Computed values

According to DFT-PBEsol, the band of the O-H stretch of hydrogen-bonded OH bonded to Si (the lower in wavenumber of 2 such; one mode per cell) at the reacting site before the step (O)2Hf(NEtMe)2* + H2O → (O)2Hf(NEtMe)(OH)* + HNEtMe (earlier: Hf(NEtMe)4 binds at O-H and loses NEtMe as HNEtMe, then the grafted group loses NEtMe as HNEtMe to another O-H) on a-SiO2 (4.1 OH/nm²) (1.5 nm² supercell) (remark: not checked against measurements; one small patch, and a learned potential made the glass) has an infrared intensity I_⊥ (per cell, field perpendicular to the surface plane) of 0.9 km/mol.